DFT results

[PBEsol+D3(BJ)] Bi3PS3(0 1 0) (space group P2_1/m, no. 11), 4.1 Å film (remark: doubtful: it includes the strain energy of another functional's geometry): surface energy γ = 0.56 J m⁻²
[HSE06] HfAg3(1 0 0) (space group P4/nmm, no. 129), 8.0 Å film: workfunction = 3.58 eV
[SevenNet-0 (machine-learned potential)] lukechangite-(Ce) (Na3Ce2C4O12F): formation enthalpy = -2.19 eV/atom
[r2SCAN] SnSi11 (space group P31m, no. 157): lattice constant a = 6.745 Å, c lattice constant = 6.450 Å
[MACE-MPA-0 (machine-learned potential)] SnPb3HgSe5 (space group Cm, no. 8) (remark: doubtful: the cells may differ in a second way, such as a distortion that only some of them made, so their differences needn't come from the stated change): volume = 28.7 Å³/atom
[PBEsol] AlGaPAs (space group I-4m2, no. 119): bulk modulus = 93 GPa
[PBEsol] Ti4SbN2S (space group P-6m2): density of states within about 0.2 eV of the Fermi energy = 0.533 states/eV per atom, G_VRH = 87.93 GPa, VRH Young's modulus = 226.0 GPa, elastic stiffness constant C11 = 265.0 GPa, elastic stiffness constant C12 = 124.9 GPa, elastic stiffness constant C13 = 128.3 GPa
[HSE06] HfVPd3Te10 (space group P1, no. 1), neutral Te-site vacancy (site 5 of 10), 30-atom cell: density of states within about 0.4 eV of the Fermi energy = 0.348 states/eV per atom, near-EF spin polarization = 2.75 %, M_tot per cell = 2.664 μB, maximum site-projected spin moment = 1.812 μB
[HISS] EuAuAs(11-20) (space group P6_3/mmc, no. 194), 8.8 Å film: magnetic moment per atom = 2.33 μB/atom
[LDA] 1T-ZrTe2, Lu substituting for Zr, 1 in 9: density of states within about 0.4 eV of the Fermi energy = 0.290 states/eV per atom
[HSE06] CdPbAsSb (space group Cm): volume = 33.0 Å³/atom
[PBEsol] La3Li3Bi3Sb (space group Cc): volume = 25.3 Å³/atom